{"compound": "the first transition state in the aqueous cleavage of the Sn-O bond of Sn(OH)3-OIn(OH)2(H2O) (a cluster model of an oxide of In, Ga, Zn or Sn, such as IGZO or ITO) by H3PO4", "system": "3 further explicit waters, etchant at 1 mol/L, a path on which the metal first binds the new group; at this point: Sn-O forms", "method": "ωB97M-V/SMD//B3LYP-D4", "Sn-O Wiberg bond order (bond to the leaving group)": 0.46, "intrinsic atomic orbital charge on the central Sn [e]": 1.96, "intrinsic atomic orbital charge on the leaving O [e]": -0.86, "Sn-O Wiberg bond order (forming bond)": 0.07}
{"compound": "first transition state in the aqueous cleavage of the Sn-O bond of Sn(OH)3-OGa(OH)2(H2O) (a cluster model of an oxide of In, Ga, Zn or Sn, such as IGZO or ITO) by HF", "system": "3 further explicit waters, etchant at 1 mol/L, a path on which the metal first binds the new group; at this point: Sn-F forms", "method": "ωB97M-V/SMD//B3LYP-D4", "Sn-O Wiberg bond order (bond to the leaving group)": 0.41, "intrinsic atomic orbital charge on the central Sn [e]": 2.00, "intrinsic atomic orbital charge on the leaving O [e]": -0.83, "Sn-F Wiberg bond order (forming bond)": 0.04}
{"compound": "third transition state in the aqueous cleavage of the Sn-O bond of Sn(CH3)(OH)2-OSn(OH)2CH3 (a cluster model of a tin-oxo resist) by HF2⁻", "system": "3 further explicit waters, etchant at 1 mol/L, a path on which the metal first binds the new group; at this point: 2 H transfers", "method": "ωB97M-V/SMD//B3LYP-D4", "Sn-O Wiberg bond order (bond to the leaving group)": 0.40, "intrinsic atomic orbital charge on the central Sn [e]": 1.89, "intrinsic atomic orbital charge on the leaving O [e]": -0.93}
{"compound": "the intermediate in the aqueous cleavage of the Sn-O bond of Sn(OH)3-OSn(OH)3 (a cluster model of SnO2) by F⁻", "system": "3 further explicit waters, etchant at 1 mol/L, a path on which the metal first binds the new group; at this point: with the bond whole and a new group other than water on the metal", "method": "ωB97M-V/SMD//B3LYP-D4", "Sn-O Wiberg bond order (bond to the leaving group)": 0.19, "intrinsic atomic orbital charge on the central Sn [e]": 1.98, "intrinsic atomic orbital charge on the leaving O [e]": -0.69, "Sn-F Wiberg bond order (new bond)": 0.46}
{"compound": "second transition state in the aqueous cleavage of the Sn-O bond of Sn(CH3)(OH)2-OSn(OH)2CH3 (a cluster model of a tin-oxo resist) by HF", "system": "3 further explicit waters, etchant at 1 mol/L, a path on which the metal first binds the new group; at this point: 2 H transfers", "method": "ωB97M-V/SMD//B3LYP-D4", "Sn-O Wiberg bond order (bond to the leaving group)": 0.57, "intrinsic atomic orbital charge on the central Sn [e]": 1.86, "intrinsic atomic orbital charge on the leaving O [e]": -0.97}
{"compound": "third intermediate in the aqueous cleavage of the Sn-O bond of Sn(OH)3-OSi(OH)3 (a cluster model of a silicate of Sn) by HF2⁻", "system": "3 further explicit waters, etchant at 1 mol/L, a path on which the metal first binds the new group; at this point: with the bond whole and a new group other than water on the metal", "method": "ωB97M-V/SMD//B3LYP-D4", "Sn-O Wiberg bond order (bond to the leaving group)": 0.28, "intrinsic atomic orbital charge on the central Sn [e]": 2.01, "intrinsic atomic orbital charge on the leaving O [e]": -0.88}
{"compound": "third transition state in the aqueous cleavage of the Sn-O bond of Sn(OH)3-OIn(OH)2(H2O) (a cluster model of an oxide of In, Ga, Zn or Sn, such as IGZO or ITO) by HF2⁻", "system": "3 further explicit waters, etchant at 1 mol/L, a path on which the metal first binds the new group; at this point: Sn-O breaks", "method": "ωB97M-V/SMD//B3LYP-D4", "Sn-O Wiberg bond order (bond to the leaving group)": 0.06, "intrinsic atomic orbital charge on the central Sn [e]": 2.00, "intrinsic atomic orbital charge on the leaving O [e]": -0.94}
{"compound": "the transition state in the aqueous cleavage of the Sn-O bond of Sn(OH)3-OSn(OH)3 (a cluster model of SnO2) by OH⁻", "system": "3 further explicit waters, etchant at 1 mol/L, hydrolysis; at this point: Sn-O breaks", "method": "ωB97M-V/SMD//B3LYP-D4", "Sn-O Wiberg bond order (bond to the leaving group)": 0.06, "intrinsic atomic orbital charge on the central Sn [e]": 1.95, "intrinsic atomic orbital charge on the leaving O [e]": -0.90}
{"compound": "transition state in the aqueous cleavage of the Sn-O bond of Sn(OH)2F-OSn(OH)3 (a cluster model of SnO2) by acid hydrolysis with H3O⁺", "system": "3 further explicit waters, etchant at 1 mol/L, hydrolysis; at this point: Sn-O breaks", "method": "ωB97M-V/SMD//B3LYP-D4", "Sn-O Wiberg bond order (bond to the leaving group)": 0.04, "intrinsic atomic orbital charge on the central Sn [e]": 2.04, "intrinsic atomic orbital charge on the leaving O [e]": -0.89}
{"compound": "the second transition state in the aqueous cleavage of the Sn-O bond of Sn(OH)3-OSn(OH)3 (a cluster model of SnO2) by HF", "system": "1 further explicit water, etchant at 1 mol/L, a path on which the metal first binds the new group; at this point: Sn-O breaks", "method": "ωB97M-V/SMD//B3LYP-D4", "Sn-O Wiberg bond order (bond to the leaving group)": 0.03, "intrinsic atomic orbital charge on the central Sn [e]": 2.08, "intrinsic atomic orbital charge on the leaving O [e]": -0.90}
{"compound": "the first transition state in the aqueous cleavage of the Sn-O bond of Sn(CH3)(OH)2-OSn(OH)2CH3 (a cluster model of a tin-oxo resist) by HF", "system": "3 further explicit waters, etchant at 1 mol/L, a path on which the metal first binds the new group; at this point: Sn-F forms", "method": "ωB97M-V/SMD//B3LYP-D4", "Sn-O Wiberg bond order (bond to the leaving group)": 0.65, "intrinsic atomic orbital charge on the central Sn [e]": 1.86, "intrinsic atomic orbital charge on the leaving O [e]": -1.01, "Sn-F Wiberg bond order (forming bond)": 0.05}